Calculated properties

| Crystal | Method | Remark | Result |
|---|---|---|---|
| KTaO3/Ba0.5Ca0.5Hf0.5Ti0.5O3 on Ba0.5Ca0.5Hf0.5Ti0.5O3(001) | a dielectric-dependent hybrid + SOC | this method failed a lab check: barrier for electrons | barrier height for electrons going from KTaO3 to Ba0.5Ca0.5Hf0.5Ti0.5O3 0.750 eV |
| bilayer with WSTe on top of MoS2 | r2SCAN+rVV10 | - | interlayer binding energy per unit area 18.54 meV/Å²; interlayer distance d 3.672 angstrom; interfacial dipole -0.16 eV |
| film of cubic CdSe(110) on orthorhombic AlTaO4(010) | r2SCAN+rVV10 with HSE06 band edges | - | barrier height for holes going from CdSe to AlTaO4 1.68 eV; barrier height for electrons going from AlTaO4 to CdSe -1.91 eV |
| Fm-3m YH2(110) on P4/nmm WO3(001) | r2SCAN+rVV10 with HSE06 band edges | this method failed a lab check: a barrier's change between two metals on one substrate | ΦBn -0.77 eV; ΦBp 2.43 eV |
| film of rhombohedral TeO3(11-20) on tetragonal Ba4Sb2O(001) | r2SCAN+rVV10 with HSE06 band edges | - | barrier height for holes going from TeO3 to Ba4Sb2O -3.64 eV; barrier height for electrons going from Ba4Sb2O to TeO3 -1.45 eV |
| Ir3Pb/a-HfO2 interface | r2SCAN with HSE06 band edges | a learned potential made the glass; doubtful | ΦBp 3.495 eV |
| I41/a NbO2(100) on F-43m SiC(110) | r2SCAN+rVV10 with HSE06 band edges | - | barrier height for holes going from NbO2 to SiC -0.11 eV; barrier height for electrons going from SiC to NbO2 -0.82 eV |
| cubic GdSb(100)/monoclinic MoTe2(001) interface | r2SCAN+rVV10 | - | work of separation 0.42 J/m^2; shortest interatomic distance across the interface 3.25 angstrom; contact potential difference (CPD) -0.63 eV |
| film of cubic BaZrO3(100) on orthorhombic Sr2In2O5(100) | r2SCAN+rVV10 with HSE06 band edges | - | barrier height for holes going from BaZrO3 to Sr2In2O5 -2.79 eV; barrier height for electrons going from Sr2In2O5 to BaZrO3 -0.41 eV |
| trigonal AgScSe2(0001)/orthorhombic Ta3N5(001) interface | r2SCAN+rVV10 | - | work of separation 1.35 J/m^2; shortest interatomic distance across the interface 2.18 angstrom; interfacial dipole -0.32 eV |
| crystalline Nb3Ni/a-HfSiO4 interface, with 7 interfacial O atoms per nm² | r2SCAN | a learned potential made the glass | vacuum work function of the electrode cleaved from the insulator 3.952 eV; work of adhesion Wad for rigid separation 1.669 J/m^2 |
| P63/mmc Lu(10-10) on R3m BaTiO3(11-20) | r2SCAN+rVV10 | - | shortest interatomic distance across the interface 2.09 angstrom; interfacial dipole 0.07 eV |